Calculated properties

With r²SCAN with spin-orbit coupling, we obtain for cadmium gallium selenide (CdGa<sub>2</sub>Se<sub>4</sub>) in #146 a spin-orbit split-off energy Δ<sub>SO</sub> (r2SCAN) of 0.353 eV, a spin splitting at the top of the valence band with the r2SCAN meta-GGA of 0.000 meV, a r2SCAN k-linear spin-splitting coefficient at the VBM of 0.07 eV Å, a Rashba character of the spin texture around the valence band maximum in r²SCAN of 95 % and a r2SCAN share of the spin texture along one axis near the VBM of 50 %.
With r²SCAN with spin-orbit coupling, we obtain for MgGa2Te4 in I-4 a spin-orbit split-off energy Δ<sub>SO</sub> (r2SCAN) of 0.826 eV, a spin splitting at the top of the valence band with the r2SCAN meta-GGA of 0.000 meV, a r2SCAN k-linear spin-splitting coefficient at the VBM of 0.12 eV Å, a Rashba character of the spin texture around the valence band maximum in r²SCAN of 0.00 % and a CBM spin splitting (r2SCAN) of 0.000 meV.
With r²SCAN with spin-orbit coupling, we obtain for AlMg<sub>2</sub>AgTe<sub>4</sub> in #121 a spin-orbit split-off energy Δ<sub>SO</sub> (r2SCAN) of 0.659 eV, a spin splitting at the top of the valence band with the r2SCAN meta-GGA of 15 meV, a r2SCAN k-linear spin-splitting coefficient at the VBM of 0.26 eV Å, a Rashba character of the spin texture around the valence band maximum in r²SCAN of 0.00 % and a r2SCAN share of the spin texture along one axis near the VBM of 50 %.